Computed values

With MACE-MPA-0 (machine-learned potential), we obtain for V4WRu (Cmmm) a VRH shear modulus G of 91.60 GPa, a VRH-averaged elastic modulus E of 245.2 GPa, a polycrystalline Poisson's ratio ν (Hill average) of 0.339, an isotropic aggregate VP of 6.247 km/s, a transverse elastic wave velocity in the polycrystal of 3.085 km/s and a Debye temperature from elastic constants of 427.3 K. With PET-MAD-S 1.6 (machine-learned potential), we obtain for Al8Ga4La2PdPt (I4/mmm) a VRH shear modulus G of 55.30 GPa, a VRH-averaged elastic modulus E of 136.7 GPa, a max. Γ phonon freq. (computed cell) of 333.8 cm-1, an alloy formation enthalpy from the P4/mmm parent compounds LaPdGa2Al4 and LaPtGa2Al4 of 0.680 meV/atom, a polycrystalline Poisson's ratio ν (Hill average) of 0.236 and an isotropic aggregate VP of 5.201 km/s. Calculations on CuInSTe (Cc) with GGA-PBEsol yield a VRH shear modulus G of 23.48 GPa, a VRH-averaged elastic modulus E of 62.51 GPa, a polycrystalline Poisson's ratio ν (Hill average) of 0.331, an isotropic aggregate VP of 4.051 km/s and a transverse elastic wave velocity in the polycrystal of 2.035 km/s. With MACE-MPA-0 (machine-learned potential), we obtain for HgO3Si (R-3c) a VRH shear modulus G of 77.85 GPa, a VRH-averaged elastic modulus E of 208.4 GPa, an elastic constant C11 of 378.9 GPa, an elastic constant C12 of 183.7 GPa, an elastic constant C13 of 102.7 GPa and an elastic constant C33 of 403.6 GPa. With PET-OMat-S (machine-learned potential), we obtain for Cd4SSe4Zn (P1) a VRH shear modulus G of 18.03 GPa, a VRH-averaged elastic modulus E of 48.05 GPa, a max. Γ phonon freq. (computed cell) of 267.0 cm-1, an alloy formation enthalpy from the I-4 parent compounds Cd4ZnS5 and Cd4ZnSe5 of 2.230 meV/atom, a polycrystalline Poisson's ratio ν (Hill average) of 0.332 and an isotropic aggregate VP of 3.727 km/s. Calculations on Al3AsInPSb2 (Amm2) with PET-OMat-S (machine-learned potential) yield a VRH shear modulus G of 29.72 GPa, a VRH-averaged elastic modulus E of 75.39 GPa, a max. Γ phonon freq. (computed cell) of 342.4 cm-1, an alloy formation enthalpy from the Amm2 parent compounds Al4PAsSb2 and In4PAsSb2 of 19.94 meV/atom, a polycrystalline Poisson's ratio ν (Hill average) of 0.268 and a Vickers hardness HV from an empirical formula of 4.488 GPa. With GGA-PBEsol, we obtain for Cs2CuMnCl6 (I4/mmm) a VRH shear modulus G of 11.76 GPa, a VRH-averaged elastic modulus E of 28.37 GPa, an elastic constant C11 of 27.99 GPa, an elastic constant C12 of 5.53 GPa, an elastic constant C13 of 9.70 GPa and an elastic constant C33 of 44.19 GPa. With MACE-MPA-0 (machine-learned potential), we obtain for Ba2Sr2O3 (Cmm2) a VRH shear modulus G of 10.91 GPa, a VRH-averaged elastic modulus E of 28.68 GPa, a max. Γ phonon freq. (computed cell) of 333.8 cm-1, an alloy formation enthalpy from the P-43m parent compounds Ba4O3 and Sr4O3 of 2.570 meV/atom, a polycrystalline Poisson's ratio ν (Hill average) of 0.314 and an isotropic aggregate VP of 3.207 km/s. Calculations on Cd2Cu4Ge2SSeTe6 (Cm) with MACE-MPA-0 (machine-learned potential) yield a VRH shear modulus G of 16.58 GPa, a VRH-averaged elastic modulus E of 44.23 GPa, a max. Γ phonon freq. (computed cell) of 271.6 cm-1, an alloy formation enthalpy from the Cm parent compounds Cu2CdGeSeTe3 and Cu2CdGeSTe3 of 0.391 meV/atom, a polycrystalline Poisson's ratio ν (Hill average) of 0.334 and an isotropic aggregate VP of 3.445 km/s. Calculations on CsCuZnSe2 (Cmme) with PET-OMAD-S (machine-learned potential) yield a VRH shear modulus G of 11.06 GPa, a VRH-averaged elastic modulus E of 28.73 GPa and a polycrystalline Poisson's ratio ν (Hill average) of 0.299. Calculations on Ag5SSe2 (Imm2) with PET-OMAD-S (machine-learned potential) yield a VRH shear modulus G of 11.89 GPa, a VRH-averaged elastic modulus E of 32.89 GPa, a polycrystalline Poisson's ratio ν (Hill average) of 0.383, an isotropic aggregate VP of 2.926 km/s, a transverse elastic wave velocity in the polycrystal of 1.272 km/s and a Debye temperature from elastic constants of 156.0 K. With MACE-MPA-0 (machine-learned potential), we obtain for CaO8Ta3 (Cm) a VRH shear modulus G of 32.71 GPa, a VRH-averaged elastic modulus E of 90.33 GPa, a max. Γ phonon freq. (computed cell) of 836.9 cm-1, a polycrystalline Poisson's ratio ν (Hill average) of 0.381, an isotropic aggregate VP of 5.053 km/s and a transverse elastic wave velocity in the polycrystal of 2.217 km/s. Calculations on Ba2HIO (C2/m) with MACE-MPA-0 (machine-learned potential) yield a VRH shear modulus G of 14.68 GPa, a VRH-averaged elastic modulus E of 37.22 GPa, a polycrystalline Poisson's ratio ν (Hill average) of 0.267, an isotropic aggregate VP of 3.150 km/s, a transverse elastic wave velocity in the polycrystal of 1.776 km/s and a Debye temperature from elastic constants of 189.6 K. Calculations on Fe4Ni3Pd2Pt (P4mm) with PET-OMat-S (machine-learned potential) yield a VRH shear modulus G of 74.15 GPa, a VRH-averaged elastic modulus E of 195.4 GPa, an elastic constant C11 of 313.2 GPa, an elastic constant C12 of 76.20 GPa, an elastic constant C13 of 147.3 GPa and an elastic constant C33 of 241.8 GPa. Calculations on FeMn2V3 (P4/mmm) with PET-OMat-S (machine-learned potential) yield a VRH shear modulus G of 103.4 GPa, a VRH-averaged elastic modulus E of 267.3 GPa, an elastic constant C11 of 386.5 GPa, an elastic constant C12 of 134.6 GPa, an elastic constant C13 of 122.4 GPa and an elastic constant C33 of 399.3 GPa. Calculations on Ag4CaP2 (Cmmm) with MACE-MPA-0 (machine-learned potential) yield a VRH shear modulus G of 24.76 GPa, a VRH-averaged elastic modulus E of 66.96 GPa and a polycrystalline Poisson's ratio ν (Hill average) of 0.352. Calculations on Ag3Cu (R-3m) with PET-OMat-S (machine-learned potential) yield a VRH shear modulus G of 24.40 GPa, a VRH-averaged elastic modulus E of 67.44 GPa, an elastic constant C11 of 139.2 GPa, an elastic constant C12 of 79.04 GPa, an elastic constant C13 of 68.41 GPa and an elastic constant C33 of 146.3 GPa. Calculations on AgCu3LiZn4 (Imm2) with SevenNet-0 (machine-learned potential) yield a VRH shear modulus G of 12.98 GPa, a VRH-averaged elastic modulus E of 36.87 GPa, a max. Γ phonon freq. (computed cell) of 314.3 cm-1, an alloy formation enthalpy from the I4/mmm parent compounds LiAg4Zn4 and LiCu4Zn4 of 15.48 meV/atom, a polycrystalline Poisson's ratio ν (Hill average) of 0.420 and an isotropic aggregate VP of 3.529 km/s. Calculations on Mg2NiO6Pd (R3) with GGA-PBEsol yield a VRH shear modulus G of 81.23 GPa, a VRH-averaged elastic modulus E of 210.7 GPa, a max. Γ phonon freq. (computed cell) of 658.2 cm-1, an alloy formation enthalpy from the R-3 parent compounds MgNiO3 and MgPdO3 of 6.541 meV/atom, a polycrystalline Poisson's ratio ν (Hill average) of 0.297 and an isotropic aggregate VP of 7.349 km/s. With EAM (force field), we obtain for CoPdPt2 (P4/mmm) a VRH shear modulus G of 64.47 GPa, a VRH-averaged elastic modulus E of 178.2 GPa, an elastic constant C11 of 365.9 GPa, an elastic constant C12 of 188.3 GPa, an elastic constant C13 of 225.2 GPa and an elastic constant C33 of 273.2 GPa. With PET-MAD-S 1.6+D3(BJ) (machine-learned potential), we obtain for K2PbSnAs2 (P3m1) a VRH shear modulus G of 18.25 GPa, a VRH-averaged elastic modulus E of 45.31 GPa, an elastic constant C11 of 52.56 GPa, an elastic constant C12 of 18.36 GPa, an elastic constant C13 of 19.06 GPa and an elastic constant C33 of 45.18 GPa. Calculations on In2Al3P3As2 (Cm) with GGA-PBEsol yield a VRH shear modulus G of 36.92 GPa, a VRH-averaged elastic modulus E of 94.78 GPa, a polycrystalline Poisson's ratio ν (Hill average) of 0.284 and a Vickers hardness HV from an empirical formula of 5.574 GPa. Calculations on Cr8Mo (I4/mmm) with PET-OMat-S (machine-learned potential) yield a VRH shear modulus G of 112.8 GPa, a VRH-averaged elastic modulus E of 286.3 GPa, an elastic constant C11 of 406.9 GPa, an elastic constant C12 of 105.9 GPa, an elastic constant C13 of 108.0 GPa and an elastic constant C33 of 406.5 GPa. With r²SCAN, we obtain for CaO2 (Immm) a VRH shear modulus G of 42.00 GPa, a VRH-averaged elastic modulus E of 110.8 GPa, a polycrystalline Poisson's ratio ν (Hill average) of 0.319, an isotropic aggregate VP of 7.086 km/s, a transverse elastic wave velocity in the polycrystal of 3.656 km/s and a Debye temperature from elastic constants of 522.4 K.